Calculated properties

With harmonic transition-state theory on r2SCAN+rVV10//rev-vdW-DF2, we obtain for the reaction SiI3N(C(CH3)(NCH(CH3)2))(CH(CH3)2)* → iPr-amd* + SiI3* on Ni/Si-terminated NiSi(010) (axes b < a < c) (iPr-amd: N,N'-diisopropylacetamidinate) (remark: the same calculation in rev-vdW-DF2 missed its lab check on barriers; the surface itself rearranges; a lower, chelated state may have been missed; a lower path, on which other bonds change too, may exist; only an estimate, as no saddle converged; further bonds break past the saddle) a log10 of the forward rate coefficient in s⁻¹ at 200 °C of 6.6, a log10 of the forward rate coefficient in s⁻¹ at 300 °C of 7.6 and a log10 of the forward rate coefficient in s⁻¹ at 400 °C of 8.2.
Calculations on the In–Sb complex (In_Sn–Sb_Sn) in tetragonal rutile SnO2 (minimum-energy configuration at every charge state) with HSE06 hybrid DFT (remark: not checked against measurements) yield a trap level Et − Ev (+1/0) of 0.27 eV, a pressure coefficient of the (+1/0) charge transition level with respect to the valence band edge of -7 meV/GPa and a pressure coefficient of the (+1/0) transition level relative to the conduction band, as depth below the CBM of 62 meV/GPa.
Calculations on carbon in-diffusion at Mo(100) (C areal density 1.3 nm⁻², from the energetically preferred site in the top 2.15 Å to that 2.15–4.3 Å below the surface) with BEEF-vdW + harmonic transition-state theory on rescaled rev-vdW-DF2 geometries and vibrations (remark: the same calculation in rev-vdW-DF2 missed its lab check) yield a base-10 logarithm of the rate constant in s⁻¹ at 200 °C of -7.8, a base-10 logarithm of the rate constant in s⁻¹ at 300 °C of -4.2 and a base-10 logarithm of the rate constant in s⁻¹ at 400 °C of -1.6.
With PBEsol ΔSCF on r2SCAN+rVV10 geometries, we obtain for an N atom (in C4H12NOSi; bonded to H, C and Si; accepting an H bond from O, donating an H bond to O) of the adsorbed product of the step O-SiH2(NHtBu)* + OH → O-SiH(NHtBu)(OH)* + H (earlier: SiH2(NHtBu)2 binds at O-H and loses NHtBu as tBuNH2) on (101) face of alpha-cristobalite SiO2 carrying 4.9 hydroxyls per square nanometre as single silanols (surface coverage 0.61 nm⁻²) (remark: its lab check passed, but had no case like this; the product may have lower forms) a N 1s binding energy (referenced to the vacuum level of the adsorbate-free surface, calibrated to one measured line) of 404.10 eV.
With r2SCAN on HSE06 geometries, we obtain for the Ba–F complex (Ba_Hf–F_O) in monoclinic HfO2 in P2_1/c, #14 (charge 0, spin 1/2, on the O site with 3 Hf at a mean 2.08 Å, about C1 symmetry, nucleus: O with 3 Hf at 2.05 to 2.11 Å, 2.66 Å from the atom with the most spin) (remark: this charge is never the stable one; in a test radical the isotropic part was over 25% off the all-electron value) a ¹⁷O A_iso of -7.74 MHz and an electron–nuclear dipolar coupling constant T for ¹⁷O (A∥ = A_iso + 2T) of -4.95 MHz.
With DFT (PBEsol), we obtain for the band of the skeletal bend at CH bonded to two C and Ru (the lower in wavenumber of 2 such; 2 modes per cell) at the reacting site after the step RuCp2 → Ru(C5H5)* + C5H5* on clean Ta(110) (1.2 nm² surface cell) (remark: such values missed their lab check in r2SCAN+rVV10; the product may have lower forms) an intensity-weighted mean harmonic frequency of 564 1/cm.
Calculations on the Ag–Li complex (Ag_Zn–Li_Zn) in ZnO (charge -1, spin 1/2, about Cs symmetry, nucleus: Zn with 4 O at 1.94 to 1.99 Å, 3.0 Å from the atom with the most spin, mean of 2 alike) with PBEsol on HSE06 geometries (remark: the isotropic part lacks core polarization) yield an isotropic hyperfine coupling constant of ⁶⁷Zn of -3.91 MHz and a b(⁶⁷Zn) (hyperfine convention A∥ = a + 2b) of -1.00 MHz.
With r2SCAN meta-GGA, we obtain for the 15 O atoms (those within 4 Å of the defect) at an O vacancy holding one H (charge -1; as H on metal; the missing O was bonded to 2 Ga and 1 Zn; nearest metals Ga at 1.4 Å, Zn at 1.8 Å, Ga at 2.2 Å, Ga at 3.1 Å and Ga at 3.2 Å) in amorphous Ga-Zn oxide (Ga:Zn = 2:1) (remark: not checked against measurements; a learned potential made the glass; metals trap two of the electrons; without the cell's charged background, about 0.2 eV higher per unit of positive charge) an initial-state contribution to the mean oxygen 1s binding-energy shift from the same atoms in the absence of the defect of 0.00 eV.
Calculations on the Pt–S complex (Pt_Si–S_Si) in Si (charge 0, spin 1, about C3v symmetry, nucleus: Si with 4 Si at 2.35 to 2.36 Å, 6.05 Å from the atom with the most spin, mean of 3 alike) with PBEsol on HSE06 geometries (remark: the ground state is unsure; a mean over unlike nuclei or directions; not a gapped ground state in this method; sensitive to the k-mesh) yield an integrated spin magnetization in the atom's Voronoi volume of 0.009 electrons.
With PBEsol on r2SCAN+rVV10 geometries, we obtain for a free-standing (101) film of 8 cation layers cut from polar orthorhombic (Pca21) Hf0.5Zr0.5O2 (polar axis c, Hf and Zr in alternate planes, with 1 NH3 taken up on each face per 37 Å² cell) (remark: not checked against measurements) a bulk energy difference ΔE, parent phase minus monoclinic (P21/c) phase of 55.2 meV per cation.
With r2SCAN meta-GGA, we obtain for an O atom (bonded to 2 In, 1 Ga and 1 Zn; to 1 In, 1 Ga and 1 Zn without the defect; 3.09 Å from the defect) at an O vacancy (charge 0; the missing O was bonded to 2 In and 1 Ga; nearest metals Ga at 1.4 Å, In at 2.0 Å, In at 2.0 Å, Ga at 3.1 Å and Zn at 3.1 Å) in a-InGaZnO4 at a low density of 4.75 g/cm³ (remark: not checked against measurements; a learned potential made the glass; with the core hole its sign may differ) an O 1s binding energy shift in the initial-state approximation, relative to the O mean in the pristine film of -0.37 eV and an O 1s binding energy shift without final-state effects, relative to the same atom in the absence of the defect of -0.38 eV.
Calculations on Al(CH3)3Cl* + NiCl* -> Al(CH3)2Cl* + Ni(CH3)Cl* on Al-terminated NiAl (100) with harmonic transition-state theory on RPBE//rev-vdW-DF2 (remark: the saddle has no imaginary mode on a rigid slab; close to its periodic image, so may depend on the cell's size) yield a log10 of the reverse rate constant in s⁻¹ at 300 °C, per site at unit coverages of -1.6.
With r2SCAN on HSE06 geometries, we obtain for a Se-for-N substitution in β-Si3N4 (charge -2, spin 1/2, on the N site with 3 Si at a mean 1.74 Å, about C1 symmetry, nucleus: Si with 3 N at 1.79 to 1.86 Å, 1 Se at 2.36 Å and 1 Si at 2.45 Å, 2.99 Å from the atom with the most spin) (remark: this charge is never the stable one; the isotropic part lacks core polarization) a ²⁹Si isotropic hyperfine coupling constant of -122 MHz and an anisotropic part b of the silicon-29 hyperfine interaction (where A∥ = a + 2b) of -11.2 MHz.
With HSE06 on r2SCAN geometries, we obtain for an O atom (bonded to 2 In, 1 Ga and 1 Zn; 3.13 Å from the defect) at an O vacancy holding two H (charge +2; as one H on metal and a hydroxyl; the missing O was bonded to 2 Ga and 1 Zn; nearest metals Ga at 1.8 Å, Zn at 1.9 Å, Ga at 2.8 Å, Ga at 3.2 Å and In at 3.5 Å) in a-In–Ga–Zn–O with cation ratio In:Ga:Zn = 10:1:1 (remark: such values missed their lab check; a learned potential made the glass) a C_Q (e²qQ/h) of ¹⁷O of 3.76 MHz.
Calculations on the etch step (*Ge)(*Si)(*SiF)GeF + H(g) → (*Ge)(*SiF)GeHF + *Si• (H• breaking the Ge-Si back bond, from the Ge side) on F-terminated Si0.5Ge0.5(100)-(2×1) with one F per dimer atom (at a site with one Ge that starts bonded to F at 1.75, Si at 2.40, Si at 2.47 and Ge at 2.44 Å, whose 2.40 Å bond breaks, 1.22 nm² cell) with HSE06-D3(BJ)//r2SCAN+rVV10 with a ωB97M-V cluster correction (remark: not checked against measurements; one random arrangement of the alloy) yield a product energy relative to the separated reactants of -0.98 eV.
With RPBE//r2SCAN+rVV10, we obtain for the reaction H2S → SH* + H* (dissociative adsorption) on bare rutile TiO2(110) (1.15 nm² cell) (remark: not checked against measurements; sensitive to the slab's thickness) an adsorption energy before reaction (negative if bound) of -0.12 eV and a reaction energy from separated reactants to product of -0.22 eV.